First-principles data

formula, space group, system, theory, remark, result
clean RuAl(110), -, "ordered monolayer of the carboxylic acid C7HF5O2 (R-COOH → RCOO* + ½ H2, R = pentafluorophenyl)", r²SCAN+rVV10 on rev-vdW-DF2 geometries, "not checked against measurements; r2SCAN+rVV10's magnetism here may be an artefact; a small difference, which magnifies errors", "reaction energy per added molecule (on going from 2.66 to 3.19 per nm², negative if favourable) -2.3 eV; reaction energy per added molecule (on going from 3.19 to 3.99 per nm², negative if favourable) -2.3 eV"
gas-phase conversion of MoF6 to Mo(PH2)F5 via protonolysis by PH3 with release of HF, -, -, ωB97X-D3(BJ), -, "activation entropy at 298 K and 1 bar (from separated reactants, singlet path) -142.9 J/(mol K); zero-point contribution to the activation enthalpy (from separated reactants, singlet path) 2.6 kJ/mol"
Al diffusion in fcc Rh (bulk), -, -, r2SCAN, this method missed its lab check, activation energy including any defect formation 3.47 eV
W, Im-3m, "ordered alloy with Si on 1 of 16 W sites, uncharged W15Si ordered cell, symmetry Pm-3m, pulled along [100] under uniaxial stress", r2SCAN, -, "transverse strain (perpendicular to the load and to [010], at 1% tensile strain) -0.3 %; transverse strain (perpendicular to the load and to [010], at 2.5% tensile strain) -0.7 %; transverse strain (perpendicular to the load and to [010], at 5% tensile strain) -1.4 %; transverse strain (perpendicular to the load and to [010], at 7.5% tensile strain) -2.2 %; transverse strain (perpendicular to the load and to [010], at 10% tensile strain) -3.0 %; transverse strain (perpendicular to the load and to [010], at 12.5% tensile strain) -3.9 %"